DFT results

SnSiO4 [C2] | DFT-PBE | average distance d_avg from Si to the 4 nearest atoms: 1.632 Å
Si2GeN4 [#74] | DFT-PBE | average distance d_avg from Si to the 4 nearest atoms: 1.858 Å